Computed values

* monoclinic intermetallic Pd₃Pt₂In₄ (C2/m): r2SCAN meta-GGA mean atomic volume 17.3 A^3/atom
* BaPt2ZnIn (I-4m2): r2SCAN meta-GGA N_5d(EF) of Ba in states/(eV·Ba atom) 0.44, N_5d(EF) of Pt in states/(eV·Pt atom) 0.28, N_3d(EF) of Zn in states/(eV·Zn atom) 0.006, N_5s(EF) of In in states/(eV·In atom) 0.092, N_5p(EF) of In in states/(eV·In atom) 0.63
* orthorhombic calcium gallium germanide Ca₂Ga₃Ge (Pmm2): r2SCAN meta-GGA formation energy from the elements -0.61 eV atom⁻¹
* CsRu2O8 (R-3m): HSE06 hybrid DFT calculated energy gap 0.00 eV
* triclinic AgK₂PS₄ (P1̄): r2SCAN+rVV10 elastic modulus c11 48.2 GPa, elastic modulus c12 18.1 GPa, elastic modulus c13 14.2 GPa, elastic modulus c22 43.4 GPa, elastic modulus c23 13.8 GPa, elastic modulus c33 38.3 GPa
* Bi2Ga2Cr2O9 (Pbam): r2SCAN+U elastic modulus c44 66.9 GPa, elastic modulus c55 46.6 GPa, elastic modulus c66 85.9 GPa
* orthorhombic ordered RhSb₀.₅As₀.₅ (Pmn2₁): r2SCAN meta-GGA Vzz at the Sb nucleus -14.5 ×10²¹ V/m², (Vxx − Vyy)/Vzz at the Sb site 0.63, absolute value of the nuclear quadrupole coupling constant of antimony 191 MHz, frequency of the uppermost Sb NQR line 53.7 MHz, Vzz at the As nucleus 8.98 ×10²¹ V/m², (Vxx − Vyy)/Vzz at the As site 0.58
* Hf2Zn2In (P4/mbm): r2SCAN meta-GGA Bader partial charge averaged over Hf sites 1.33 e, Bader partial charge averaged over Zn sites -1.04 e, Bader partial charge averaged over In sites -0.58 e